DFT results

| compound | case | method | remark | initial-state contribution to the defect-induced S 2p binding-energy shift of an atom 3.8 Å from the defect's center [eV] | initial-state contribution to the defect-induced O 1s binding-energy shift of an atom 3.8 Å from the defect's center [eV] | initial-state contribution to the defect-induced O 1s binding-energy shift of an atom 4.1 Å from the defect's center [eV] | initial-state contribution to the defect-induced S 2p binding-energy shift of an atom 4.1 Å from the defect's center [eV] |
|---|---|---|---|---|---|---|---|
| amorphous HfO2 on monolayer MoS2 | O vacancy (charge 0; 1.1 Å into the amorphous HfO2 from the interface; nearest its centre are S at 0.6 Å, Hf at 2.0 Å and Hf at 2.3 Å) in a stack | PBEsol on HSE06+D3(BJ) geometries | atoms' shifts narrowly missed their lab check; one small model of the interface; includes a wider rearrangement of the stack; atoms move off their sites | -0.02 | 0.12 | 0.13 | -0.01 |